First-principles data

Crystal	Case	Functional	Remark	Thermodynamically stable charge state for all Fermi levels in the Si0.75Ge0.25 gap [e]
an O vacancy near the interface of SiO2 on relaxed Si0.75Ge0.25(001)	3.1 Å into the amorphous SiO2 from interface 1, at a site bonded to 2 Si	r2SCAN	one site in one model; shallow levels aren't counted	0.00